Simulation summary

With ωB97M-V/C-PCM//B3LYP-D4, we obtain for In–N bond cleavage in In(NH2)2(NH3)-NHIn(NH2)2(NH3) (a cluster model of InN) by HF2⁻ in aqueous solution (3 further explicit waters, etchant at 1 mol/L, a path on which the metal first binds the new group) (remark: this method missed its lab check; the metal has fewer neighbors than in many solids, so may react far more easily than its film; the metal may hold too few waters; ωB97M-V's barriers on metals are below measured ones; forms with a further bridge, which can be much lower, were left out) a largest free energy barrier at 25 °C measured from the reactants or any preceding minimum of 51.1 kJ mol⁻¹ and a log10 of the Eyring rate constant per bond (s⁻¹) at 25 °C and 1 M etchant of 3.8.
Calculations on a gallium–vacancy defect pair (Ga_Hf–V_O) in ordered Hf0.5Zr0.5O2 in Pc, #7 (on the O site with 2 Hf + 1 Zr neighbours at a mean 2.11 Å, net spin 1 μB at charge -2 and 0 μB at charge -3) with HISS (remark: it has rearranged away from the named sites; such values missed their lab check) yield a reorganization energy in charge state -2, from the optimized geometry of charge state -3 of 0.93 eV, an electron–phonon coupling strength (Huang–Rhys factor) in charge state -2, from the geometry of charge state -3 of 34, an accepting-mode phonon energy ħΩ for charge state -2, along the -2/-3 configuration coordinate of 21 meV, a reorganization energy in charge state -3, from the optimized geometry of charge state -2 of 0.87 eV, an electron–phonon coupling strength (Huang–Rhys factor) in charge state -3, from the geometry of charge state -2 of 28 and an accepting-mode phonon energy ħΩ for charge state -3, along the -2/-3 configuration coordinate of 23 meV.
With r2SCAN, we obtain for interstitial Cl in wurtzite AlN in P63mc (remark: this charge state isn't settled) a net atomic charge of Cl from Bader analysis, defect charge state +2 of -0.18 e.
With HSE06 on r2SCAN geometries, we obtain for an In atom (bonded to 5 O; to 6 O without the defect; 2.12 Å from the defect) at an O vacancy (charge 0; the missing O was bonded to 4 In; nearest metals In at 2.0 Å, In at 2.1 Å, In at 2.3 Å, In at 2.8 Å and In at 3.4 Å) in a-In2O3 (remark: such values missed their lab check, which had only other elements; a learned potential made the glass; the structure isn't a minimum in HSE06; it may ionize in a larger cell) an indium-115 quadrupolar coupling C_Q of -108 MHz.